Simulation summary

TiPbCl3I3, 2D form, +1.6% in-plane biaxial strain by r²SCAN+rVV10 (remark: doubtful) => ionization potential (IP) 6.73 eV
monoclinic ordered Ge0.25Si0.75 (No. 12), +0.75% [100] uniaxial strain by HSE06@PBE => computed E_gap 1.04 eV
hexagonal ordered W0.25Mo0.75Te2 (No. 187) by rVV10 => formation energy from the elements -0.13 eV/atom
CuAu-ordered GaP0.5As0.5 by GGA-PBEsol => mean atomic volume 21.3 A^3/atom
rock-salt RbBr (Fm-3m) by GGA-PBE => ε_s 5.7 [measured: static permittivity = 4.86 (NaCl type)]
rhombohedral PbSi5N8 (No. 166) by GGA-PBEsol => mean atomic volume 9.4 A^3/atom
monoclinic HfO2 (hafnium oxide) (No. 14), fixed TiO2 cell by HSEsol => computed E_gap 6.25 eV [measured: unstrained HfO2 (phase not stated): band gap = 6.0 eV]
tetragonal Ti2SrEuO6 (No. 121) by GGA-PBEsol => a-axis lattice constant 5.456 Å, unit cell dimension c 7.842 Å, density 6.136 g/cm^3, average nearest-neighbor distance ⟨d_NN⟩ 2.073 Å, minimum distance from Eu to its nearest neighbors 2.506 Å, distance from europium to the furthest atom in its first coordination sphere 3.009 Å